PBE0-D3(BJ)/SMD//B3LYP-D4 with no outer waters and a literature proton hydration energy run on the aqueous equilibrium [Ag(NH2OH)(H2O)3]⁺ ⇌ [Ag(NH2OH)(OH)] + 2 H2O + H⁺, ligand, in any protonation state: hydroxylamine (remark: the same calculation in ωB97M-V/SMD missed its lab check; the method's mean absolute error on like measurements is 4.1 log units) finished: pKa value at 25 °C = 9.9